First-principles data

Compound, System, Functional, Remark, Adsorption energy (negative if bound) [eV]
AsH₃ on CH₃-passivated amorphous SiO₂ with 4.1 Si-bound CH₃ groups per square nanometre, "coverage 0.69 × 10¹⁴ cm⁻², molecular state", RPBE-D3//r2SCAN+rVV10, "not checked against measurements; one small patch, and a learned potential made the glass", -0.33